First-principles data

compound & space group & theory & result \\
\hline
Ca2LuSe3 & P-3m1 & DFT (r2SCAN) & reflectance at 450 nm 12 %; reflectance at 550 nm 6 %; reflectance at 633 nm 6 %; reflectance at 650 nm 9 % \\
Sc$_2$Pd$_3$Zn$_2$ & C2/m & DFT (r2SCAN) & bare plasma frequency ω$_{pl}$ 4.31 eV; v$_F$,rms 4.99 ×10⁵ m/s; bulk resistivity × electron mean free path 14.5 ×10⁻¹⁶ Ω m²; minimum plasma frequency 3.68 eV; ω$_p$,max 4.92 eV; ρλ product along the best axis 11.6 ×10⁻¹⁶ Ω m² \\
C$_7$H$_6$CuN$_4$ & Cmcm & r2SCAN+rVV10 & formation energy from the elements 0.09 eV per atom \\
Mn2Al5 & P63/mmc & DFT (r2SCAN) & ρ × λ (worst axis) 43.1 ×10⁻¹⁶ Ω m² \\
YRhPtAu & Pmmm & DFT (r2SCAN) & C$_{44}$ 89.3 GPa; C$_{55}$ 88.0 GPa; C$_{66}$ 72.5 GPa \\
Pb2VBr6 & R-3 & r2SCAN+U+rVV10 & magnetization M 0.00 μ_B/atom \\
LiCuThS$_3$ & Cmcm & DFT (r2SCAN) & calculated minimum direct band gap 2.11 eV; bandgap calculated with spin–orbit coupling (SOC) 2.00 eV \\
Ca2LaAg3 & Cmmm & DFT (r2SCAN) & real relative permittivity (n² − k²) at 633 nm -4.6; Im(ε) at 633 nm 7.6 \\
Co2ZrIn & Fm-3m & DFT (r2SCAN) & volume-normalized absorption cross section of a small nanosphere in water (400–700 nm) 10 μm²/μm³; volume-normalized absorption cross section of a small nanosphere in water (700–1350 nm) 5.6 μm²/μm³ \\
C$_{17}$H$_{21}$NO & P-1 & r2SCAN+rVV10 & nitrogen 2p occupation number per atom 3.3; occupied N 2p band centre relative to the VBM -5.80 eV \\
Ba$_2$EuPaO$_6$ & P2$_1$/c & DFT (r2SCAN) & electron effective mass m$_n$* (density of states) 8.8 m₀; effective density of states for electrons at room temperature 6.6e+20 cm^-3; separation between the lowest conduction band and the next one of the same spin 0.00 eV; E$_{CBM}$(opposite spin) − E$_{CBM}$ 2.62 eV; hole mass 3.4 m₀; DOS effective mass m*$_{DOS}$ (holes) 2.8 m₀ \\
CeNI & P4/nmm & hybrid DFT (HSE06) & calculated bandgap 2.22 eV \\